Computed values

Rb2Se3 (Cmc21, orthorhombic), uniaxially strained by -2.25% along [010]; RPBE; mean electron effective mass 0.47 m_e
Y2ScAlO6 (R-3, rhombohedral); DFT (PBEsol); mean electron effective mass 0.83 m_e
Li4SrN2 (I41/amd, tetragonal), -1.5% (001) biaxial strain; DFT (PBEsol); mean electron effective mass 0.27 m_e
ScGaSi2O7 (C2, monoclinic); DFT (PBEsol); mean electron effective mass 0.57 m_e
Al8P3As5 (Pm, monoclinic), ε = -3.6% along [001], all other strain components zero; DFT (PBEsol); mean electron effective mass 0.31 m_e
CuAlC2O6 (R-3); DFT-LDA; mean electron effective mass 1.11 m_e
ZrTi3O8 (C222, orthorhombic); GFN1-xTB (tight binding) (remark: doubtful); mean electron effective mass 1.25 m_e
ScInN2 (R-3m); DFT-LDA; mean electron effective mass 0.69 m_e
Ba3HfSn2O9 (P4/mmm); DFT-LDA; mean electron effective mass 0.23 m_e
ScPb2NbO6 (Pmm2, orthorhombic); DFT (PBEsol) (remark: doubtful); mean electron effective mass 0.90 m_e
InGaS2, 2D slab; r2SCAN+rVV10; mean electron effective mass 0.24 m_e
Al4PAs3 (Cm), -1.5% biaxial strain in the (001) plane; GLLB-SC; mean electron effective mass 0.35 m_e
CsAu (Pm-3m, cubic), uniaxially strained by -2.25% along [111]; DFT (r2SCAN); mean electron effective mass 0.21 m_e
SnSi4C5 (P3m1, trigonal); GLLB-SC; mean electron effective mass 0.38 m_e
ZnHgBr4, sheet, +1.2% biaxial strain in its plane; DFT-LDA; mean electron effective mass 0.43 m_e
NbS2Cl2 (C2/m, monoclinic), uniaxially strained by -1.6% along [100]; r2SCAN+D3(BJ); mean electron effective mass 2.15 m_e
W3MoSe6Te2 (Pmm2, orthorhombic), strained +1.8% in shear between [010] and [001]; optB88-vdW; mean electron effective mass 0.65 m_e
4H-SiC, -0.8% (11-20) biaxial strain; GFN1-xTB (tight binding); mean electron effective mass 0.54 m_e; vs experiment: unstrained SiC (4H, P63mc): electron mass 0.36 m_e (conductivity)
InAl3O6 (R3, rhombohedral); WC; mean electron effective mass 0.36 m_e
Mo2S3Se (C2/m), +1.6% biaxial strain in the (100) plane, other dimensions held; GFN1-xTB (tight binding); mean electron effective mass 0.93 m_e
TiHfC2 (P63mc, hexagonal); DFT (PBE); mean electron effective mass 0.38 m_e
TiGeSi2O8 (Imm2); DFT (r2SCAN); mean electron effective mass 1.51 m_e
CaMgNH (I-4m2, tetragonal); mBJ; mean electron effective mass 0.58 m_e
Ga3ScAl2N6 (P31m, trigonal), (0001)-plane biaxial strain: +1%, cell clamped out of plane; DFT (PBE); mean electron effective mass 0.23 m_e
KLaTi2O6 (Pmm2, orthorhombic), with the lattice vectors of KLaHf2O6; DFT (PBE); mean electron effective mass 1.30 m_e
Zn3SO2 (Cmc21); DFT (PBE); mean electron effective mass 0.15 m_e
GeSi3O8 (P2/m, monoclinic), +3% (001) biaxial strain; DFT (PBEsol); mean electron effective mass 0.40 m_e
GaYO3 (R-3c, rhombohedral); DFT (r2SCAN); mean electron effective mass 0.51 m_e
AgGaSeTe (Cc, monoclinic), +2.4% (001) biaxial strain; PW91 (remark: doubtful: the gap is so narrow that the bands may be inverted); mean electron effective mass 0.04 m_e
In2Ga5AlN8 (Cm, monoclinic), +1.5% (100) biaxial strain; DFT (PBE); mean electron effective mass 0.12 m_e
Hf2TiSiO8 (I-4m2, tetragonal); RPBE; mean electron effective mass 1.70 m_e
Mg2CdZn5Se8 (R3m, rhombohedral); DFT (PBE); mean electron effective mass 0.10 m_e